Calculated properties

Task: estimate the PBEsol+DMFT result for a thin (001)-oriented layer of Al2Ni2Co (about 7 Å thick (on the ordered crystal's own axes)).
Answer: calculated E_g 0.00 eV